First-principles data

At the LAK on r²SCAN geometries level, a Ga atom (bonded to 4 O; 3.75 Å from the defect) at interstitial H (charge +1; as a hydroxyl; nearest metals Zn at 2.4 Å, In at 2.5 Å, Zn at 2.6 Å, Ga at 3.3 Å and Ga at 3.7 Å) in amorphous InGaZnO4 of low density (4.75 g/cm³) (remark: such values missed their lab check; a learned potential made the glass) shows a quadrupole interaction constant C_Q of the ⁷¹Ga nucleus of 13.2 MHz.